PBE run on SnSiGe2 (P3m1), aluminum-for-tin substitution (next to 4 Ge), 1 in 8 finished: lattice constant a = 4.141 Å, lattice constant c = 13.73 Å, mean distance from the doped site to its 4 nearest neighbours = 2.490 Å, change in volume per atom = -1.607 %
PBE+D3(BJ) run on MgNSe3 (R-3), 2D sheet, 1 layer finished: ionization potential = 5.43 eV
r2SCAN+D3(BJ) run on Al4Se3S (P3m1), germanium-for-aluminum substitution (site 3 of 4), 1 in 16 (remark: doubtful) finished: net spin moment of the cell = 0.099 μB, largest spin moment on one atom = 0.003 μB
PBE0@PBE run on Bi2Sb2SeSTe4 (Cm) finished: theoretical smallest direct gap = 1.042 eV
PBE+D3(BJ) run on MoSTe (R3m), 2D sheet, 5 layers finished: mean distance to the nearest neighbour = 2.516 Å, height between the outermost atoms = 28.77 Å, mean spacing of the layers = 6.345 Å
PBEsol run on FeTi2S2Se2 (C2/m), (010) surface, 8.4 Å film (remark: doubtful) finished: density of states at the Fermi level = 0.752 states/eV per atom
PBE run on MgFeF4 (Cmmm), neutral Fe vacancy, 24-atom cell, from the pure elements (remark: doubtful: it includes the strain energy of another functional's geometry) finished: formation energy = 0.44 eV
PBE run on Fe5PtNi4 (P2/m), copper-for-nickel substitution (next to 8 Fe, 3 Ni and 1 Pt), 25% Cu finished: density of states within about 0.4 eV of the Fermi level = 0.771 states/eV per atom, spin polarisation near the Fermi level = -48.28 %, net spin moment of the cell = 15.65 μB, largest spin moment on one atom = 2.710 μB
HSE06@PBE run on Al8Te3Se3S2 (Pm) finished: theoretical band gap = 1.56 eV
PBE run on Rh2Cu3Al5 (Cm), (010) surface, 4.1 Å film finished: density of states within about 0.2 eV of the Fermi level = 0.501 states/eV per atom
SCAN run on Sc3InO6 (Pc) finished: electron effective mass = 0.59 m_e
PBE+D3 run on In3GaO6 (R3), neutral indium vacancy defect (site 1 of 3), 40-atom cell, from the pure elements (remark: doubtful: it includes the strain energy of another functional's geometry) finished: formation energy = 8.46 eV
PBEsol+U run on hafnium titanate (I41md), (110) surface, 7.1 Å film finished: ionization potential = 7.61 eV
PBEsol run on GeSiN2O, (100) film, about 10 Å thick (on the ordered crystal's own axes), with P for the outermost N finished: mean distance to the nearest neighbour = 1.736 Å, height between the outermost atoms = 9.549 Å, distance from a replaced site to the nearest atom of the rest of the film = 2.103 Å
PBEsol run on CdHg3Se4 (P-42m), neutral native cadmium interstitial, under -0.5% of biaxial strain in the (001) plane, 32-atom cell, from the pure elements finished: formation energy = 0.85 eV
LDA run on Re2AlB2 (Cmmm), (110) surface, 8.8 Å film finished: density of states within about 0.2 eV of the Fermi level = 0.579 states/eV per atom
PBEsol run on lithium gallium sulfide (P3m1), (11-20) surface, 7.6 Å film finished: ionization potential = 6.06 eV
PBEsol run on MnFeNi2 (Pmmm), (110) surface, 6.0 Å film (remark: not the ground state) finished: work function = 4.85 eV
PBE run on aluminium oxide (R-3), (11-20) surface, 7.2 Å film finished: electron affinity = 3.77 eV [expt.: Al2O3 (phase not stated): electron affinity = 1 eV]
MACE-MPA-0 (machine-learned potential) run on TaNbC2 (P-6m2), (11-20) surface, 7.3 Å film finished: surface energy = 2.26 J/m2
MACE-MPA-0 (machine-learned potential) run on Co3Pd (Pmmm) finished: shear modulus (Hill average) = 91.14 GPa, Young's modulus (Hill average) = 233.7 GPa
MACE-MPA-0 (machine-learned potential) run on HfTiSi2 (P21/m), (010) surface, 5.6 Å film finished: surface energy = 1.83 J/m2
PBEsol run on Ir4Ni4Ge3Si5 (Pm) finished: volume = 13.6 Å³/atom
r²SCAN run on GaAlNAs (R3m), sulfur-for-arsenic substitution, 1 in 7 finished: density of states within about 0.4 eV of the Fermi level = 0.067 states/eV per atom
PET-MAD-S 1.6+D3(BJ) (machine-learned potential) run on Cs2Pb2Br5Cl (I4/mmm) (remark: doubtful: the cell and its end members may not have kept one structure) finished: energy of mixing from CsPbBr3 and CsPbCl3 in the Pm-3m structure = 0.866 meV/atom
PBEsol run on TaW2 (Fmmm), (001) surface, 20.3 Å film finished: work function = 4.91 eV
PBE run on BNbO4 (I41/amd), (110) surface, 4.4 Å film finished: mean distance to the nearest neighbour = 1.585 Å, distance between the film's outermost nuclei = 4.013 Å, shortest distance between two atoms = 1.477 Å
PBE run on TaNbSi, (11-20)-cut slab, about 8 Å thick, with C for the outermost Si finished: theoretical band gap = 0.00 eV
MACE-MPA-0 (machine-learned potential) run on SiGeO4 (C2221) finished: volume = 15.7 Å³/atom
LDA run on L12 Ni3Fe (Pm-3m), (111) surface, 6.1 Å film finished: magnetic moment = 1.22 μB/atom
r2SCAN+D3(BJ) run on M'-yttrium orthotantalate, (010) surface, 5.5 Å film finished: surface energy = 0.94 J/m2
LDA run on WMoSTe3 (C2/m) finished: hole mass (harmonic mean over directions) = 2.093 m_e